At the SevenNet-l3i5 (machine-learned potential) level, TiV3Mn4B4 in Amm2 (remark: doubtful: the cell and its end members may not have kept one structure) shows a formation energy referenced to the Fmmm phases of VMnB and TiMnB of -39.80 meV per atom.